Within r²SCAN, HfNi12Zn3 [P4/mmm] is found to have a total spin magnetic moment with spin-orbit coupling of 4.38 μB per formula unit.
NiCu3 [Fm-3m] was studied in r²SCAN, where its DOS at E_F equals 0.42 per eV per atom.